Crystal, Case, Theory, r(In–P_leaving) [angstrom], Imaginary-mode frequency νi (magnitude) [cm-1]
first transition state (TS1) along the pathway by which HF breaks the In–P bond of In(OH)2(H2O)-PH2 (a cluster representing InP) in water, "2 further explicit waters, etchant at 1 mol/L, a path on which the metal first binds the new group; at this point: H transfer", B3LYP-D4/C-PCM, 2.541, 719
the first transition state in the aqueous oxidation of the In-P bond of In(OH)2(H2O)-PH2 (a cluster model of InP) by H2O2, "1 further explicit water, etchant at 1 mol/L, multistep oxidation; at this point: P-O forms, O-O breaks and H transfer", B3LYP-D4/C-PCM, 2.536, 514